Simulation summary

HISS run on beta-Si3N4 (space group P63/m), Si on N's site next to interstitial H, on the N site with 3 Si neighbours at a mean 1.74 Å, net spin 1 μB at charge -1 and 0 μB at charge -2, in a metastable form at charge -1 (remark: one charge is never the lowest (negative U); the pair isn't bound at some charges) finished: generalised configuration coordinate offset ΔQ between the -1 and -2 charge states = 3.07 amu^½ Å, largest single-atom relaxation between charge states -1 and -2 = 0.45 Å
HISS run on 4H-carborundum, complex formed by an Al atom occupying a Si lattice site and a Si-on-C antisite (Al_Si–Si_C), on the quasi-cubic site of C and the quasi-cubic site of Si, net spin 0 μB at charge +1 and 1 μB at charge 0 finished: generalised configuration coordinate offset ΔQ between the +1 and 0 charge states = 1.64 amu^½ Å, largest single-atom relaxation between charge states +1 and 0 = 0.26 Å
HISS run on wurtzite GaN (space group P63mc), P on N's site next to interstitial Ga, net spin 1 μB at charge +2 and 0 μB at charge +1 (remark: one charge is never the lowest (negative U)) finished: generalised configuration coordinate offset ΔQ between the +2 and +1 charge states = 3.74 amu^½ Å, largest single-atom relaxation between charge states +2 and +1 = 0.41 Å
HISS run on diamond cubic elemental silicon (space group Fd-3m, cubic), complex formed by a substitutional Al impurity and a substitutional Zn impurity (Al_Si–Zn_Si), spin magnetic moments of 1 and 0 μB in charge states 0 and -1, respectively finished: generalised configuration coordinate offset ΔQ between the 0 and -1 charge states = 1.30 amu^½ Å, largest single-atom relaxation between charge states 0 and -1 = 0.08 Å
DFT (r2SCAN) run on corundum (aluminum(III) oxide), complex formed by a vacancy on the O sublattice and a vacancy on the O sublattice (V_O–V_O), spin magnetic moments of 0 and 1 μB in charge states 0 and -1, respectively finished: generalised configuration coordinate offset ΔQ between the 0 and -1 charge states = 2.30 amu^½ Å, largest single-atom relaxation between charge states 0 and -1 = 0.27 Å
hybrid DFT (HSE06) run on monoclinic ZrO2 (space group P21/c), Pt on Zr's site, net spin 1 μB at charge -1 and 0 μB at charge -2, in a metastable form at charge -1 (remark: one charge is never the lowest (negative U)) finished: generalised configuration coordinate offset ΔQ between the -1 and -2 charge states = 2.94 amu^½ Å, largest single-atom relaxation between charge states -1 and -2 = 0.17 Å
hybrid DFT (HSE06) run on α-quartz silicon(IV) oxide (space group P3221, trigonal), complex formed by an As atom occupying a Si lattice site and a C atom occupying an O lattice site (As_Si–C_O), N↑ − N↓ equivalent to 0 μB at q = -1 and 1 μB at q = -2, higher-lying local minimum at q = -1 (remark: it has rearranged away from the named sites; one charge is never the lowest (negative U); the pair isn't bound at some charges) finished: generalised configuration coordinate offset ΔQ between the -1 and -2 charge states = 5.53 amu^½ Å, largest single-atom relaxation between charge states -1 and -2 = 0.46 Å
DFT (r2SCAN) run on disilicon dinitride oxide (Si2N2O) (space group Cmc21, orthorhombic), Sb atom occupying a Si lattice site (Sb_Si), spin magnetic moments of 0 and 1 μB in charge states +1 and 0, respectively finished: generalised configuration coordinate offset ΔQ between the +1 and 0 charge states = 4.20 amu^½ Å, largest single-atom relaxation between charge states +1 and 0 = 0.53 Å
DD-r2SCAN run on monoclinic hafnium(IV) oxide (space group P21/c, monoclinic), complex formed by a N atom occupying an O lattice site and a N atom occupying an O lattice site (N_O–N_O), first O site 3-coordinate by Hf, mean 2.08 Å, second O site 3-coordinate by Hf, mean 2.08 Å, spin-only moments 1 μB (charge +1) and 0 μB (charge 0) (remark: it has rearranged away from the named sites; one charge is never the lowest (negative U)) finished: generalised configuration coordinate offset ΔQ between the +1 and 0 charge states = 4.66 amu^½ Å, largest single-atom relaxation between charge states +1 and 0 = 0.42 Å
hybrid DFT (HSE06) run on Hf on Si's site near the interface of pseudomorphic Si0.75Ge0.25 on Si(001), 2.0 Å on the Si side of interface 1, site bonded to 4 Si atoms (remark: one site in one model; one charge is only metastable; includes a wider rearrangement of the stack; includes rebonding) finished: mass-weighted structural difference between the equilibrium geometries in charge states +2 and 0 = 22.5 amu^½ Å
hybrid DFT (HSE06) run on β-Ga2O3 (space group C2/m), Zr on Ga's site next to a vacancy of O, on the Ga site with 6 O neighbours at a mean 2.00 Å and the O site with 3 Ga neighbours at a mean 1.87 Å, net spin 0 μB at charge +1 and 1 μB at charge 0 (remark: the pair isn't bound at some charges) finished: generalised configuration coordinate offset ΔQ between the +1 and 0 charge states = 4.13 amu^½ Å, largest single-atom relaxation between charge states +1 and 0 = 0.33 Å
HISS run on 2H-tungsten(IV) selenide, Re atom occupying a W lattice site (Re_W), spin magnetic moments of 1 and 0 μB in charge states 0 and -1, respectively finished: generalised configuration coordinate offset ΔQ between the 0 and -1 charge states = 2.96 amu^½ Å, largest single-atom relaxation between charge states 0 and -1 = 0.14 Å
HISS run on bixbyite In2O3 (space group Ia-3), Br on O's site, net spin 0 μB at charge +3 and 1 μB at charge +2 finished: generalised configuration coordinate offset ΔQ between the +3 and +2 charge states = 5.63 amu^½ Å, largest single-atom relaxation between charge states +3 and +2 = 0.36 Å
hybrid DFT (HSE06) run on oxygen vacancy (V_O) in the vicinity of the HfSiO4/Si(001) interface, 7.4 Å into amorphous HfSiO4 from interface 2, the lower Si(001) face against HfSiO4, site bonded to 1 Hf + 1 Si (remark: one site in one model; not converged with the cell's size; a lower structure may be missing; this method missed its lab check; includes rebonding) finished: mass-weighted structural difference between the equilibrium geometries in charge states +2 and 0 = 25.8 amu^½ Å
DFT (r2SCAN) run on ZrSiO4 (space group I41/amd), vacancy of Si, net spin 2 μB at charge 0 and 1 μB at charge -1 (remark: the same atoms are lower as another defect) finished: generalised configuration coordinate offset ΔQ between the 0 and -1 charge states = 2.67 amu^½ Å, largest single-atom relaxation between charge states 0 and -1 = 0.45 Å
HISS run on tetragonal strontium titanium trioxide (space group I4/mcm, tetragonal), Au atom occupying a Ti lattice site (Au_Ti), spin magnetic moments of 1 and 0 μB in charge states 0 and -1, respectively (remark: one charge is never the lowest (negative U); depends on the cell's size; may include a distortion of the host itself) finished: generalised configuration coordinate offset ΔQ between the 0 and -1 charge states = 4.24 amu^½ Å, largest single-atom relaxation between charge states 0 and -1 = 0.40 Å